DFT results

crystal  space group  case  method  remark  E_vac − E_CBM [eV]  experiment
monoclinic SnPtS₂Se₂  C2/m  freestanding sheet, 1 monolayer  PBE+D3(BJ)  -  4.7  -
monoclinic SnGeSb₄Te₈  C2/m  freestanding sheet, thickness of 2 layers  rev-vdW-DF2  -  4.5  -
monoclinic BiSbSeTe₂  P2₁/m  freestanding sheet, 1 monolayer  PBE+D3(BJ)  -  4.3  -
3R-LaCuO₂  -  (101̄0) slab, 6.7 Å thick  WC  -  3.6  -
MoSi3C4  P3m1  (11-20) surface, 4.6 Å film  r²SCAN  -  5.0  -
hexagonal Li₃Sb  P6₃/mmc  (112̄0) slab, 9.1 Å thick  DFT-LDA  -  3.5  Li3Sb (hexagonal, P63/mmc): electron affinity 2.9 eV (n-type photocathode)
Hf₃ZrSeS₇  -  freestanding sheet  PBE0@PBE  -  4.4  -
Ga2AlSb3  P3m1  (11-20) surface, 8.8 Å film  r²SCAN  -  4.0  -
KF  Fm-3m  (110) surface, 5.6 Å film  PBE+D3(BJ)  -  1.1  -
orthorhombic Ga₃P₂As  Imm2  (010) slab, 11.8 Å thick  GGA-PBE  -  4.1  -
hexagonal Sc₂CO  P6̄m2  (112̄0) slab, 5.7 Å thick  GGA-PBEsol  -  2.6  -
rhombohedral Ga₅PAs₄  R3m  (112̄0) slab, 4.0 Å thick  optB88-vdW  -  3.8  -
scheelite-type ZrSiO₄  -  (001) slab, 7.8 Å thick  GGA-PBEsol  -  3.3  -
β-HgS  -  (110) slab, 16.6 Å thick  GGA-PBEsol  -  5.3  -
monoclinic HfZrO₄  P2₁  (001) slab, 15.8 Å thick  GGA-PBE  -  1.6  -
rhombohedral GaS  R3̄m  freestanding sheet, thickness of 2 layers  r²SCAN+D3(BJ)  -  3.7  -
RbInTe₂  -  slab cut parallel to the (101) plane, approx. thickness 8 Å, Au instead of the outermost Rb  rVV10  -  4.1  -
rutile-type ZrO₂  -  (100) slab, 9.8 Å thick  HSE06@PBE  -  2.9  ZrO2 (phase not stated): electron affinity 2.07 eV
Li2SiO3  Cmc21  (110) surface, 14.0 Å film  HSE06@PBE  -  1.2  -
trigonal BaCd₂CTe  P3m1  (112̄0) slab, 4.4 Å thick  GGA-PBEsol  -  2.8  -
monoclinic Y₂Bi₂Se₃Te₃  Cm  freestanding sheet, thickness of 2 layers  DFT-LDA  doubtful  3.7  -
TiO₂-II  -  (001) slab, 7.3 Å thick  GGA-PBEsol  -  4.5  TiO2 (rutile, P42/mnm): electron affinity 4 eV
tetragonal Ca₄SiGe  P4/mmm  (101) slab, 16.4 Å thick  GGA-PBEsol  -  2.3  -
rhombohedral SnGe  R3̄m  (112̄0) slab, 4.4 Å slab, dangling bonds saturated with H  r²SCAN  -  3.5  -